When the titanium tin niobium selenide TiSn2NbSe8 (P3m1) (at the lattice parameters of TiSn2NbS8) is calculated with r2SCAN+D3(BJ), the density of states N(E) averaged over approximately E_F ± 0.4 eV is 0.258 states/eV per atom, the G_VRH is 38.29 GPa, the E_Hill is 98.34 GPa, the elastic stiffness coefficient c11 is 174.6 GPa, the elastic stiffness coefficient c12 is 54.80 GPa and the elastic stiffness coefficient c13 is 38.04 GPa. When Sr2BiSbO6 (C2/m) is calculated with LDA (remark: doubtful: it includes the strain energy of another functional's geometry), the formation energy is -2.37 eV atom⁻¹.